DFT results

r²SCAN run on interstitial H in amorphous In-Zn-O with an In/Zn atomic ratio of 2/1, O–(2 In, 1 Zn) sites, mean value (remark: a learned potential made the glass; not checked against measurements) finished: site energy relative to the O-site mean in charge state +1 = -0.37 eV
r2SCAN+rVV10 run on wurtzite AlN with Y on 25% of the cation sites, stress-free, one quasi-random Al36Y12N48 cell, single domain (remark: not checked against measurements) finished: elastic tensor component C11 = 286 GPa, elastic tensor component C12 = 135 GPa, elastic tensor component C13 = 119 GPa, elastic tensor component C33 = 263 GPa, elastic tensor component C44 = 86 GPa
rev-vdW-DF2 run on bare anatase TiO2(101) slab, ordered monolayer of the amine C18H39N (R-NH2 → RNH2*, R = octadecyl), Γ = 3.45 molecules nm⁻², 2/cell (remark: not checked against measurements) finished: reaction energy per molecule relative to the uncoated surface and gas-phase molecules (negative = favorable) = -2.63 eV, ΔE_rxn per unit area (vs uncoated surface + gas, negative if exothermic) = -9.0 eV/nm²
ωB97X-D3(BJ) run on gaseous Pt(C2H4)(CO)3⁺, doublet, cation of: tricarbonyl(ethylene)platinum finished: lowest Hirshfeld ligand spin population ρ_s(CO) = 0.10, highest integrated spin density on one carbonyl ligand (Hirshfeld partitioning) = 0.13
HSE06 on r2SCAN+rVV10 geometries run on α-In2Se3-type In2S3 monolayer, biaxially strained by +1%, initialized in a polar state and then relaxed, six-coordinate metal layer above the four-coordinate one (remark: not checked against measurements) finished: VBM with respect to the top-side vacuum level (at 0.29 of the way from Γ to M) = -7.787 eV, CBM energy at the Γ point referenced to the top-surface vacuum level = -5.754 eV
ωB97M-V//ωB97X-D3(BJ) run on the gas-phase dissociation HfCp(OH)3⁺ → HfCp(OH)2⁺ + OH (remark: not checked against measurements) finished: dissociation energy at 0 K = 2.93 eV
r2SCAN + harmonic transition-state theory run on regular Al-O bonding site near the all-amorphous interface of Al2O3 on In3GaZn2O8, 0.0 Å into the amorphous Al2O3 from interface 1, total charge 0, reaction: among the atoms of Al-O + H2, a step that breaks In-O, In-O, Zn-O, O-Al, O-Al, Al-O and H-H and forms Ga-H, Ga-O, In-H, Zn-O, Zn-O, O-Al, O-H and Al-O (remark: one path at one site in one model; a more direct path may be much lower; may include a change elsewhere in the stack; only H's modes are counted, with one too many at the saddle; no tunnelling; not checked against measurements) finished: k_H/k_D for the forward reaction at 125 °C = 0.8, k_H/k_D for the forward reaction at 400 °C = 1.1, k_H/k_D for the reverse reaction at 125 °C = 1.0, k_H/k_D for the reverse reaction at 400 °C = 1.0
transition-state theory on rev-vdW-DF2//r2SCAN+rVV10 run on Nb(110) + 0.8 Br nm⁻² (terrace), etch step *NbBr + *Br → NbBr2(g) (the Nb is an adatom, and takes Br from the terrace), in-plane supercell area: 1.23 nm2 (remark: not checked against measurements; its electronic state is in doubt; the products lie above the transition state) finished: decimal logarithm of the rate constant for surmounting the barrier (s⁻¹) at T = 25 °C = 7.5, decimal logarithm of the rate constant for surmounting the barrier (s⁻¹) at T = 250 °C = 9.8, decimal logarithm of the rate constant for surmounting the barrier (s⁻¹) at T = 600 °C = 11.0
r2SCAN+rVV10 run on single K adatom on a free-standing pristine 1T-PtSe2 monolayer (remark: this method missed its lab check; may not be converged) finished: E_TS (through-sheet penetration, free atom = 0) = 2.86 eV, energy of the penetration transition state referenced to bulk K = 3.79 eV
PBEsol run on hexagonal ruthenium (P63/mmc, No. 194), random substitution of ruthenium by aluminum, 6.2 defects per 100 lattice sites finished: smallest nearest-neighbour separation between aluminum atoms = 2.71 angstrom, closest Al···Ru contact = 2.60 angstrom, smallest nearest-neighbour separation between ruthenium atoms = 2.56 angstrom
ωB97M-V//ωB97X-D3(BJ) run on gas-phase dissociative ionization e⁻ + Si(OtBu)3 → Si(OtBu)2⁺ + OtBu + 2 e⁻ (remark: not checked against measurements) finished: thermodynamic threshold energy at 0 K = 10.77 eV
ωB97X-D3(BJ) run on gaseous Ir(C5Me5)(C2H4)⁺, doublet, cation of: (ethylene)(pentamethylcyclopentadienyl)iridium finished: zero-point vibrational energy = 7.569 eV